{"compound": "Mg2Zn3Se5", "space_group": "I4/mmm", "method": "MACE-MPA-0 (machine-learned potential)", "E_f [eV per atom]": -0.75}
{"compound": "monoclinic AgHg2AlSe3S", "space_group": "#8", "method": "PBEsol", "E_f [eV per atom]": -0.41}
{"compound": "orthorhombic Ca2Y2AgAuTe6", "space_group": "#38", "method": "PET-MAD-S 1.6 (machine-learned potential)", "E_f [eV per atom]": -1.35}
{"compound": "trigonal Ga3Al3Sb5As", "space_group": "#156", "method": "HSE06", "remark": "doubtful: it includes the strain energy of another functional's geometry", "E_f [eV per atom]": -0.29}
{"compound": "hexagonal ZrAgAl", "space_group": "#187", "method": "PBEsol", "E_f [eV per atom]": -0.34}
{"compound": "triclinic Ba2SnPb3O6", "space_group": "#1", "method": "LDA", "remark": "doubtful: it includes the strain energy of another functional's geometry", "E_f [eV per atom]": -1.88}
{"compound": "tetragonal CsSrSb", "space_group": "#129", "method": "HSE06", "E_f [eV per atom]": -0.91}
{"compound": "monoclinic CaTlI3", "space_group": "#11", "method": "r2SCAN+rVV10", "E_f [eV per atom]": -1.62}
{"compound": "cubic Cd3Sn", "space_group": "#221", "method": "PET-OMat-S (machine-learned potential)", "E_f [eV per atom]": 0.04}
{"compound": "LiCu3TiTe4", "space_group": "P-43m", "method": "WC", "E_f [eV per atom]": -0.29}
{"compound": "trigonal MgYNi2P2", "space_group": "#164", "method": "SevenNet-l3i5 (machine-learned potential)", "E_f [eV per atom]": -0.93}
{"compound": "FeNi2Te3", "space_group": "R-3c", "method": "PBEsol", "E_f [eV per atom]": -0.15}
{"compound": "orthorhombic SrGa2S2Se2", "space_group": "#66", "method": "rev-vdW-DF2", "remark": "doubtful: it includes the strain energy of another functional's geometry", "E_f [eV per atom]": -1.17}
{"compound": "tetragonal CoPtCu", "space_group": "#129", "method": "r2SCAN-L", "E_f [eV per atom]": -0.06}
{"compound": "tetragonal CaRh2Ge2", "space_group": "#139", "method": "r2SCAN", "E_f [eV per atom]": -0.87}
{"compound": "tetragonal Ir3Si", "space_group": "#140", "method": "PET-OMAD-S (machine-learned potential)", "E_f [eV per atom]": -0.41, "experimental value": "formation enthalpy = -36.7 kcal/mol (298 K)"}
{"compound": "hexagonal NaLuO2", "space_group": "#194", "method": "r2SCAN", "E_f [eV per atom]": -3.04}
{"compound": "trigonal ordered Sn2CdSe0.5Te2.5", "space_group": "#156", "method": "PET-OMat-S (machine-learned potential)", "E_f [eV per atom]": -0.32}
{"compound": "triclinic AgGeSiAsP2", "space_group": "#1", "method": "HSE06", "E_f [eV per atom]": -0.05}
{"compound": "tetragonal RuWCN", "space_group": "#109", "method": "r2SCAN", "E_f [eV per atom]": 0.32}
{"compound": "tetragonal Y3Ru2Cd", "space_group": "#123", "method": "GAM", "E_f [eV per atom]": -0.21}
{"compound": "rhombohedral V3Mo3Sn2", "space_group": "#155", "method": "MACE-MPA-0 (machine-learned potential)", "E_f [eV per atom]": -0.05}
{"compound": "tetragonal PbSnS2", "space_group": "#123", "method": "RPA@r2SCAN", "E_f [eV per atom]": -0.59}
{"compound": "tetragonal HfTiNbN3", "space_group": "#107", "method": "LAK", "remark": "doubtful: it includes the strain energy of another functional's geometry", "E_f [eV per atom]": -1.52}
{"compound": "RuCu4Al5", "space_group": "P4/m", "method": "HSE06", "E_f [eV per atom]": -0.40}
{"compound": "rhombohedral ZnGeN2", "space_group": "#160", "method": "r2SCAN", "E_f [eV per atom]": -0.13}
{"compound": "cubic MoCu2", "space_group": "#227", "method": "MS2", "E_f [eV per atom]": 0.19}
{"compound": "alpha-CuInSe2", "method": "PBEsol", "E_f [eV per atom]": -0.41, "experimental value": "formation enthalpy = -200 kJ/mol"}
{"compound": "monoclinic ordered CaCu2Te1.5Se0.5", "space_group": "#8", "method": "LDA", "E_f [eV per atom]": -0.67}
{"compound": "monoclinic Ag2SrI4", "space_group": "#12", "method": "LDA", "E_f [eV per atom]": -1.08}
{"compound": "rhombohedral CdHgZn5Se7", "space_group": "#160", "method": "PBEsol", "E_f [eV per atom]": -0.57}
{"compound": "β-V2N", "space_group": "P-31m", "method": "RPA@r2SCAN", "E_f [eV per atom]": -0.97, "experimental value": "formation enthalpy = -264.5 kJ/mol (298 K)"}